{"formula": "heavily Sb-doped ZnO (P6₃mc) at a doping level of 5.9×10²⁰ cm⁻³ (1.39% of Zn replaced)", "case": "periodic array of neutral dopants, at the undoped r2SCAN lattice, site symmetry 3m, no spin-orbit coupling", "xc": "TASK on r²SCAN geometries", "remark": "not checked against measurements; another form is close in energy, and other methods may prefer it", "EF − EC (undoped host with the same number of electrons in jellium) [eV]": 0.793}
{"formula": "ZnO (P63mc) with Si on 2.08% of the Zn sites (8.8×10²⁰ cm⁻³)", "case": "periodic array of neutral dopants, at the undoped r2SCAN lattice, no spin-orbit coupling", "xc": "TASK on r²SCAN geometries", "remark": "not checked against measurements", "penetration of the Fermi level into the rigid conduction band of the undoped host filled with as many electrons [eV]": 1.400, "rigid-band DOS at EF of the host at the same n-type carrier concentration [per eV per cm³]": 2.5e+21}
{"formula": "3C-SiC (F-43m) with N on 0.926% of the C sites (4.5×10²⁰ cm⁻³)", "case": "periodic array of neutral dopants, at the undoped r2SCAN lattice, no spin-orbit coupling", "xc": "TASK on r²SCAN geometries", "remark": "not checked against measurements", "EF − EC (undoped host with the same number of electrons in jellium) [eV]": 0.325}
{"formula": "InGaZnO4 (R3m) with Hf on 6.25% of the In sites (7.7×10²⁰ cm⁻³)", "case": "crystal with Ga and Zn in separate layers, periodic array of neutral dopants, at the undoped r2SCAN lattice, site symmetry 3m, no spin-orbit coupling", "xc": "r²SCAN", "remark": "not checked against measurements; another form is close in energy, and other methods may prefer it", "penetration of the Fermi level into the rigid conduction band of the undoped host filled with as many electrons [eV]": 1.000, "rigid-band DOS at EF of the host at the same n-type carrier concentration [per eV per cm³]": 1.5e+21}